Computed values

Compound  Space group  Case  Method  Remark  Result
Sn3Si5GeC9  P31m  -  LDA  -  electron effective mass 0.29 m0
tetragonal Sr2TiSnO6  I4/m, no. 87  neutral missing strontium atom, 30-atom host supercell, chemical potentials taken from the elemental phases  PBE  -  E_form 8.61 eV
tetragonal RbLiS  P4/nmm, no. 129  (100) slab, 6.5 Å thick layer  HSE06@PBE  -  computed bandgap energy 2.93 eV
TaWMo  I4mm  -  r2SCAN  -  lattice constant a 3.195 angstrom; length of lattice vector c 9.668 angstrom
rhombohedral NaLiTaNbO6  R3, no. 146  -  r2SCAN  -  elastic constant C44 24.48 GPa; Γ-point frequency of the computational cell's topmost phonon branch 801.1 1/cm; polycrystalline Poisson's ratio ν (Hill average) 0.297; vL (polycrystal) 5.079 km/s; transverse elastic wave velocity in the polycrystal 2.730 km/s; elastic Debye temperature θD 396.7 K
TiSi (titanium monosilicide)  -  slab model of the (100) surface, t ≈ 13 Å, outermost Si atoms replaced with Al  PBEsol  -  vacuum work function 3.40 eV
TiAl  C2/m  -  r2SCAN  -  average volume per atom 16.1 Å^3/atom
SiSn  P3m1  Al substituting for Si (next to 4 Si), 1 in 12  r2SCAN+rVV10  doubtful: it includes the strain energy of another functional's geometry  substitutional energy -0.46 eV
rhombohedral Nb2CN  R-3m, no. 166  -  LDA  -  average volume per atom 10.7 Å^3/atom
trigonal Co2NiSi6  P-3m1, no. 164  (11-20) slab, 3.8 Å thick layer  PBEsol  -  average nearest-neighbor distance 2.275 angstrom; slab thickness between the outermost nuclei 2.091 angstrom; shortest interatomic distance d_min 2.256 angstrom
PbSnSe2  R-3m  (11-20) surface, 8.5 Å film  revTPSS  -  electron affinity (EA) 3.68 eV
CsKPdCl4  Imma  -  PBEsol  -  computed bandgap energy 1.64 eV
monoclinic W2S3Se  Pm, no. 6  -  PBE+D3(BJ)  -  formation energy from the elements -0.85 eV atom⁻¹
ThTe3  P21/m  sheet, 1 layer  r2SCAN+rVV10  -  electron affinity (EA) 4.77 eV
tetragonal PtNiGeSi  P4mm, no. 99  (110) slab, 9.4 Å thick layer  PBEsol  -  vacuum work function 4.79 eV
AlB2-type ZrB2  P6/mmm  C substituting for B, 1 in 16  optB88-vdW  -  electronic density of states near the Fermi level (within about 0.4 eV) 0.145 states/eV per atom